Calculated properties

Q: What does DFT-PBEsol give for ZnBeSi₂As₄ [I-4, No. 82]?
A: The C13 is 54.97 GPa, the C33 is 127.3 GPa, the C44 is 64.39 GPa, the isotropic Poisson ratio (VRH) is 0.234, the longitudinal sound speed in the polycrystalline material is 5.723 km s⁻¹ and the isotropic aggregate V_S is 3.374 km s⁻¹.

Task: estimate the DFT-PBEsol result for MnCo5 [P-62m] (remark: doubtful).
Answer: C13 100.7 GPa, C33 471.9 GPa, C44 118.4 GPa, maximum local spin moment 1.961 μB, isotropic Poisson ratio (VRH) 0.241 and longitudinal sound speed in the polycrystalline material 6.515 km s⁻¹

Task: estimate the BEEF-vdW result for CaSnSe₂ [R-3m, No. 166].
Answer: C13 31.80 GPa, C33 74.34 GPa, C44 35.54 GPa, isotropic Poisson ratio (VRH) 0.247, longitudinal sound speed in the polycrystalline material 4.180 km s⁻¹ and isotropic aggregate V_S 2.421 km s⁻¹

Task: estimate the DFT-PBEsol result for InGaAl₂Sb₄ [I-4, No. 82].
Answer: C13 37.85 GPa, C33 75.61 GPa, C44 34.77 GPa, isotropic Poisson ratio (VRH) 0.271, calculated Vickers hardness (empirical relation) 4.101 GPa and longitudinal sound speed in the polycrystalline material 4.169 km s⁻¹

Q: What does HISS give for GaB₂P₃ [P3m1, No. 156]?
A: The C13 is 51.69 GPa, the C33 is 364.1 GPa, the C44 is 104.2 GPa, the isotropic Poisson ratio (VRH) is 0.173, the calculated Vickers hardness (empirical relation) is 17.56 GPa and the longitudinal sound speed in the polycrystalline material is 9.022 km s⁻¹.

Q: What does DFT-HSE06 give for TiCuAl₂ [P4/mmm, No. 123]?
A: The C13 is 84.00 GPa, the C33 is 188.4 GPa, the C44 is 99.16 GPa, the isotropic Poisson ratio (VRH) is 0.234, the longitudinal sound speed in the polycrystalline material is 6.937 km s⁻¹ and the isotropic aggregate V_S is 4.086 km s⁻¹.

Task: estimate the DFT-HSE06 result for Mg4ZnSe5 [R3m].
Answer: C13 32.73 GPa, C33 89.04 GPa, C44 15.96 GPa, isotropic Poisson ratio (VRH) 0.335, longitudinal sound speed in the polycrystalline material 4.603 km s⁻¹ and isotropic aggregate V_S 2.295 km s⁻¹

Task: estimate the DFT-PBEsol result for Y₂GaC [R-3m, No. 166].
Answer: C13 49.52 GPa, C33 78.60 GPa, C44 42.68 GPa, isotropic Poisson ratio (VRH) 0.283, longitudinal sound speed in the polycrystalline material 4.733 km s⁻¹ and isotropic aggregate V_S 2.602 km s⁻¹

Q: What does DFT-PBEsol give for Ca₃GeN₃ [R-3, No. 148]?
A: The C13 is 46.44 GPa, the C33 is 133.7 GPa, the C44 is 54.20 GPa, the isotropic Poisson ratio (VRH) is 0.224, the longitudinal sound speed in the polycrystalline material is 6.591 km s⁻¹ and the isotropic aggregate V_S is 3.930 km s⁻¹.

Q: What does rev-vdW-DF2 give for HfPt₂S₄Se₂ [P-3m1, No. 164]?
A: The C13 is 23.17 GPa, the C33 is 32.26 GPa, the C44 is 18.37 GPa and the isotropic Poisson ratio (VRH) is 0.232.

Q: What does HISS give for NiCo₂Pt [P4/mmm, No. 123]?
A: The C13 is 125.8 GPa, the C33 is 247.3 GPa, the C44 is 101.9 GPa, the maximum local spin moment is 2.289 μB, the isotropic Poisson ratio (VRH) is 0.317 and the longitudinal sound speed in the polycrystalline material is 4.521 km s⁻¹.

Q: What does DFT-PBEsol give for Au3VSSe3 [R3m]?
A: The C13 is 29.30 GPa, the C33 is 59.69 GPa, the C44 is 19.35 GPa, the isotropic Poisson ratio (VRH) is 0.308, the longitudinal sound speed in the polycrystalline material is 2.842 km s⁻¹ and the isotropic aggregate V_S is 1.497 km s⁻¹.

Task: estimate the DFT-HSE06 result for Al₃P₂As [I-4m2, No. 119].
Answer: C13 63.49 GPa, C33 130.7 GPa, C44 63.05 GPa, isotropic Poisson ratio (VRH) 0.260, calculated Vickers hardness (empirical relation) 7.421 GPa and longitudinal sound speed in the polycrystalline material 7.307 km s⁻¹

Q: What does rVV10+SOC give for MgTlBiCl₆ [P312, No. 149] (remark: doubtful: it relaxed to a cell whose proportions differ from the given one's by over 8%)?
A: The C13 is 16.08 GPa, the C33 is 18.56 GPa, the C44 is 8.94 GPa, the isotropic Poisson ratio (VRH) is 0.359, the longitudinal sound speed in the polycrystalline material is 2.756 km s⁻¹ and the isotropic aggregate V_S is 1.293 km s⁻¹.

Task: estimate the DFT-PBEsol result for Ga₂AlP₂Sb [I-4m2, No. 119].
Answer: C13 52.80 GPa, C33 106.9 GPa, C44 50.31 GPa, isotropic Poisson ratio (VRH) 0.261, calculated Vickers hardness (empirical relation) 6.204 GPa and longitudinal sound speed in the polycrystalline material 5.466 km s⁻¹

Task: estimate the DFT-HSE06 result for MgScS₂ [R-3m, No. 166].
Answer: C13 56.95 GPa, C33 159.7 GPa, C44 66.49 GPa, isotropic Poisson ratio (VRH) 0.235, longitudinal sound speed in the polycrystalline material 7.340 km s⁻¹ and isotropic aggregate V_S 4.320 km s⁻¹

Task: estimate the DFT-PBEsol result for Ta2Nb [I4/mmm].
Answer: C13 160.1 GPa, C33 283.4 GPa, C44 56.07 GPa, orientationally averaged unscreened plasma frequency 8.446 eV, basal-plane Drude plasma energy ħω_p 8.725 eV and Drude plasma frequency for light polarized along c 7.860 eV

Q: What does DFT-PBEsol give for RbNa2BN2 [I4/mmm]?
A: The C13 is 33.28 GPa, the C33 is 67.26 GPa, the C44 is 8.25 GPa, the isotropic Poisson ratio (VRH) is 0.340, the longitudinal sound speed in the polycrystalline material is 4.708 km s⁻¹ and the isotropic aggregate V_S is 2.320 km s⁻¹.

Q: What does DFT-PBEsol give for HfNbBN [R3m, No. 160]?
A: The C13 is 167.0 GPa, the C33 is 422.3 GPa, the C44 is 186.1 GPa, the orientationally averaged unscreened plasma frequency is 5.273 eV, the basal-plane Drude plasma energy ħω_p is 5.210 eV and the Drude plasma frequency for light polarized along c is 5.396 eV.

Task: estimate the DFT-HSE06 result for MgY2Au [P4/mmm].
Answer: C13 39.91 GPa, C33 78.40 GPa, C44 38.45 GPa, isotropic Poisson ratio (VRH) 0.262, longitudinal sound speed in the polycrystalline material 3.980 km s⁻¹ and isotropic aggregate V_S 2.260 km s⁻¹

Task: estimate the DFT-PBEsol result for CaMg5P4 [P-3m1].
Answer: C13 31.88 GPa, C33 101.7 GPa, C44 38.97 GPa, isotropic Poisson ratio (VRH) 0.259, longitudinal sound speed in the polycrystalline material 6.839 km s⁻¹ and isotropic aggregate V_S 3.898 km s⁻¹

Task: estimate the DFT-PBEsol result for In2GaAl2P5 [I-4m2].
Answer: C13 59.77 GPa, C33 112.8 GPa, C44 52.61 GPa, isotropic Poisson ratio (VRH) 0.278, calculated Vickers hardness (empirical relation) 6.113 GPa and longitudinal sound speed in the polycrystalline material 5.893 km s⁻¹

Task: estimate the DFT-HSE06 result for Sc₂CuAl [P4/mmm, No. 123].
Answer: C13 65.64 GPa, C33 124.7 GPa, C44 75.16 GPa, isotropic Poisson ratio (VRH) 0.235, longitudinal sound speed in the polycrystalline material 6.227 km s⁻¹ and isotropic aggregate V_S 3.664 km s⁻¹

Task: estimate the DFT-PBEsol result for TaRuNiCu [I-4m2, No. 119].
Answer: C13 222.4 GPa, C33 314.1 GPa, C44 117.9 GPa, orientationally averaged unscreened plasma frequency 4.713 eV, basal-plane Drude plasma energy ħω_p 4.208 eV and Drude plasma frequency for light polarized along c 5.589 eV